Simulation summary

According to MACE-MPA-0 (machine-learned potential), Ag3Co2Ni3 (Amm2) (remark: without LO-TO splitting) has a highest optical phonon frequency at Γ of 203 cm^-1. According to MACE-MPA-0 (machine-learned potential), CdLi4P2 (R-3m) (remark: without LO-TO splitting) has a highest optical phonon frequency at Γ of 374 cm^-1. According to PET-MAD-S 1.6 (machine-learned potential), Cs3In3Sb2 (R-3m) (remark: without LO-TO splitting) has a highest optical phonon frequency at Γ of 144 cm^-1. At the PET-OMat-S (machine-learned potential) level, Ir3Zn2 (R-3m) (remark: without LO-TO splitting) shows a highest optical phonon frequency at Γ of 233 cm^-1. At the MACE-MPA-0 (machine-learned potential) level, Mg3Pb5S8 (R3m) (remark: without LO-TO splitting) shows a highest optical phonon frequency at Γ of 295 cm^-1. According to r2SCAN, Ca3LaPd4 (P4/mmm) (remark: without LO-TO splitting) has a highest optical phonon frequency at Γ of 241 cm^-1. At the vdW-DF level, Ca2O4Zr (I4/mmm) (remark: without LO-TO splitting) shows a highest optical phonon frequency at Γ of 615 cm^-1. According to SevenNet-l3i5 (machine-learned potential), Ac2Br2SeTe (P-3m1) (remark: without LO-TO splitting) has a highest optical phonon frequency at Γ of 163 cm^-1.